First-principles data

| crystal | system | method | mean length of the stretching bonds [Å] | Cartesian force constant between the bond's two atoms (along the bond) [eV/Å²] |
|---|---|---|---|---|
| α-cristobalite SiO2(101) with 4.9 single silanols per nm² | band of the antisymmetric Hf-Cl stretch of Cl bonded to Hf (mixed with the torsion of OH bonded to Si; one mode per cell) at the reacting site before the step O-HfCl3* + H2 → O-HfHCl2* + HCl (earlier: HfCl4 binds at O-H and loses Cl as HCl), 1.6 nm² cell | r²SCAN+rVV10 | 2.366 | 12.0 |